formula & space group & case & theory & CBM depth below vacuum [eV] \\
\hline
(101) CuCs₂F₆ surface & I4/mmm, no. 139 & Cs termination above 3 F, from the bulk band edges & r²SCAN & 6.95 \\
(001) NiMgO₂ surface & I4₁/amd, no. 141 & NiMgO2 termination above NiMgO2, from the bulk band edges & HSE & 0.68 \\
(11-1) AlCuTeS surface & Cc, no. 9 & Te termination above Al, Te and Al, from the bulk band edges & r²SCAN & 3.48 \\
(100) MgBa₂TeO₆ surface & Fm-3m, no. 225 & O termination above 2 Ba, from the bulk band edges & r²SCAN & 1.25 \\
(11-1) AlAgTeS surface & Cc, no. 9 & S termination above Al, from the bulk band edges & r2SCAN+rVV10 & 3.80 \\
(010) HgAg₂GeTe₃S surface & Cm, no. 8 & Te termination above Ag, from the bulk band edges & r2SCAN+rVV10 & 5.10 \\
(110) LiCa₂C₃H surface & P4/mbm, no. 127 & Ca termination above C, from the bulk band edges & HSE & 1.17 \\
(001) AlIn₂P₃ surface & I-4m2, no. 119 & a half layer of In termination above P and Al, from the bulk band edges & HSE & 3.05 \\
Cu2InAlSe4 & I-4 & (101) surface, ending in Se over Al, from the bulk band edges & r²SCAN & 4.61 \\
(10-1) Al₃LaO₆ surface & C2/c, no. 15 & Al termination above 2 O, from the bulk band edges & HSE & 2.06 \\
(110) Bi₂CaO₄ surface & C2/c, no. 15 & Bi termination above CaO₃, from the bulk band edges & r²SCAN & 1.91 \\
Sn2P2S6 & P21/c & (010) surface, ending in S over S, from the bulk band edges & r²SCAN & 4.06 \\
(001) Bi₂Mn₂Ca surface & P2₁/m, no. 11 & Bi termination above Mn, from the bulk band edges & r²SCAN & 4.15 \\
(1-10) Rb₄B₉S₉ surface & P-1, no. 2 & S termination above Rb, from the bulk band edges & HSE & 1.54 \\
InAl4Sb5 & Imm2 & (110) surface, ending in half a plane of In over Sb, from the bulk band edges & HSE & 3.36 \\
(001) alpha-ZrBa₂F₈ surface & - & F termination above 2 F, from the bulk band edges & r²SCAN & 1.34 \\
(101) chalcopyrite ZnGeSb₂ surface & - & a half layer of Sb termination above Zn, Sb and Ge, from the bulk band edges & HSE & 3.71 \\
(110) MnAg₂GeS₄ surface & I-4, no. 82 & a half layer of AgMn termination above S, from the bulk band edges & HSE & 4.56 \\
Ba2VSi2O8 & P4bm & (110) surface, ending in Ba over 2 O, from the bulk band edges & HSE & 0.29 \\
(001) Co₂V₂O₁₁Se₂ surface & P2₁/m, no. 11 & 2 O termination above Se, from the bulk band edges & r2SCAN+U & 4.11 \\
(110) chalcopyrite GaInP₂ surface & - & P termination above InGa, from the bulk band edges & r²SCAN & 3.84 \\
(110) monoclinic SiP₂O₇ surface & - & O termination above a half layer of O, O, PO, PO, a half layer of O and O, from the bulk band edges & r²SCAN & 4.12 \\
(01-1) AgScCr₂O₈·2H₂O surface & P-1, no. 2 & H termination above a half layer of Ag and OH, from the bulk band edges & HSE & 4.13 \\
(101) Mo₂CaSrO₈ surface & I-4m2, no. 119 & Ca termination above 2 O, from the bulk band edges & r²SCAN & 2.46 \\
(100) AgC₆F₅ surface & Cmcm, no. 63 & 2 F termination above 2 C, from the bulk band edges & HSE & 3.18 \\
(101) GaInCuAgTe₄ surface & I-4, no. 82 & Te termination above In, from the bulk band edges & r2SCAN+rVV10 & 4.38 \\
(2-1-13) MnMg₂BiO₆ surface & R3, no. 146 & Mg termination above O, from the bulk band edges & HSE & 5.41 \\
LaZn2PN4 & I-42m & (101) surface, ending in half a plane of La over N, from the bulk band edges & HSE & 0.12 \\
(100) Sc₂Se₂O₁₀Te surface & P2₁/c, no. 14 & a half layer of O termination above a half layer of O and Te, from the bulk band edges & HSE & 2.71 \\
(010) Ge₄TeSe₃ surface & Pmn2₁, no. 31 & 2 Ge termination above 2 Se, from the bulk band edges & r2SCAN+rVV10 & 3.81 \\
(100) SnHf₃Sr₄O₁₂ surface & P-1, no. 2 & 2 O termination above O and Sr₂Hf₂, from the bulk band edges & r²SCAN & 1.48 \\
(110) AgKSe surface & P4/nmm, no. 129 & a half layer of Ag termination above KSe, from the bulk band edges & HSE & 2.92 \\